Computed values

Q: What does PBEsol give for S substituting for Cl in Rb4AuI2Cl in P2/m (1 in 4)?
A: The energy of substitution is 3.4 eV.

Task: estimate the N12-SX result for the (100) surface of GaAl2PSb2 in Imm2 (6.3 Å film).
Answer: IP 5.4 eV

Task: estimate the r2SCAN result for the (101) surface of Cs2SeF4Cl2 in I4/m (11.6 Å film).
Answer: IP 6.1 eV

Task: estimate the r2SCAN result for PtIrTe6 in R-3, #148.
Answer: average DOS within approximately ±0.4 eV of the Fermi level 0.384 states/eV per atom

Task: estimate the HSE06 result for Cu2Ti in Cmcm, #63.
Answer: average DOS within approximately ±0.4 eV of the Fermi level 0.301 states/eV per atom

Q: What does rVV10 give for a free-standing 2D crystal of MnAs2F12 in P-1, #2 (1 monolayer)?
A: The IP is 8.0 eV.

Task: estimate the r²SCAN+rVV10 result for Ge substituting for As in CsKAs2P in Fmmm (1 in 12).
Answer: net μ_spin per cell 1 μ_B and maximum local spin moment 0.146 μ_B

Q: What does HSE06 give for Se substituting for I (6-fold site) in AgHgSI in Pmma (1 in 8)?
A: The calculated largest eigenvalue gap in the neighborhood of the Fermi level is 1.244 eV, the calculated E_gap (HOMO-LUMO) is 0.681 eV, the net μ_spin per cell is 1 μ_B and the maximum local spin moment is 0.377 μ_B.

Q: What does HSE06 give for a Br dopant on an As site in NiAs-type aluminium arsenide in No. 194 (site fraction 1/24)?
A: The energy of substitution is -0.5 eV.

Q: What does PBEsol+U give for the (11-20) surface of CuZnOS in P3m1 (10.0 Å film)?
A: The electron work function is 5.8 eV.

Task: estimate the r2SCAN result for a neutral Ca vacancy (4-fold site) in Ca3Pd2 in P4/mbm (30-atom cell).
Answer: average nearest-neighbor outward relaxation at the defect site 0.193 Å and largest displacement magnitude among host-lattice atoms 0.199 Å

Q: What does r2SCAN give for the (110) surface plane of Co2NbMg in Fm-3m, #225 (thickness t = 8.4 Å)?
A: The electron work function is 4.3 eV.

Q: What does r2SCAN give for Mn3Cs2Se4 in Ibam, #72 (remark: not the ground state)?
A: The maximum local spin moment is 4.507 μ_B.

Task: estimate the LDA result for AlGaP2 in Cm, #8.
Answer: volume 20 Å³ per atom

Task: estimate the r2SCAN result for the (100) surface of Hf2TiNbN4 in I-4m2 (4.4 Å film).
Answer: mean nearest-neighbour distance 2.142 Å, film thickness t from the outermost nuclear positions 2.660 Å and shortest interatomic contact 2.106 Å

Task: estimate the r2SCAN result for a substitutional Mn impurity at the Pt site (Mn_{Pt}) (next to 8 Al, 2 Cu and 1 Pt) in Al6CuNiPt2 in Cm, #8 (1/6 substitution).
Answer: energy of substitution 3.0 eV